Simulation summary

Task: estimate the r2SCAN result for migration of the lithium interstitial in vanadium aluminum carbide (V2AlC) (P6_3/mmc, no. 194) (remark: a structure wasn't relaxed in its final electronic state).
Answer: m_Li, lowest-energy state 0 μ_B, relaxation volume in the lowest-energy state 9.2 Å3, closest Li-Al contact in the lowest-energy structure 2.09 angstrom and closest Li-V contact in the lowest-energy structure 2.69 angstrom